| crystal | space group | functional | remark | heat of formation [eV atom⁻¹] |
|---|---|---|---|---|
| BaO2Pt | R-3m, rhombohedral | PBE | - | -1.36 |
| O3PbZr2 | P-6m2, hexagonal | PBEsol | - | -2.23 |
| AlN2Y | I41/amd, tetragonal | PET-OMat-S+D3(BJ) (machine-learned potential) | - | -1.41 |
| Al2TaTi | I4/mmm, tetragonal | r2SCAN | doubtful: it includes the strain energy of another functional's geometry | -0.39 |
| AuPF4 | Cmmm | rev-vdW-DF2 | doubtful: it relaxed to a cell whose proportions differ from the given one's by over 8% | -1.26 |
| NbScSe8Sr4 | C2/m, monoclinic | PBE | - | -1.52 |
| ordered Mg0.75Zn0.25O | Imm2, orthorhombic | MACE-MPA-0 (machine-learned potential) | - | -2.47 |
| KNb2O6Sc | Amm2, orthorhombic | PBE | - | -2.57 |